First-principles data

## InGaZnO4 (space group P2/m), Sn on Ga's site next to interstitial O, Ga and Zn ordered in rows, charge -1, atom: Sn with 6 O at 1.93 to 2.17 Å, part of the defect
HSE06 ΔSCF on r²SCAN geometries results
remark: such values missed their lab check, which had only other elements
Sn 3d core-level shift with respect to Sn_Ga in the +1 charge state: -1.72 eV

## rutile SnO2 (space group P42/mnm), vacancy of O next to a vacancy of Sn, charge -2, atom: Sn with 6 O at 1.94 to 2.16 Å, 3.0 Å from the defect
r²SCAN ΔSCF results
remark: such values missed their lab check, which had only other elements
Sn 3d XPS chemical shift relative to the defect-free host: -1.48 eV
initial-state Sn 3d binding-energy shift with respect to the pristine crystal: -1.48 eV
final-state contribution to the Sn 3d core-level shift relative to the perfect crystal: 0.00 eV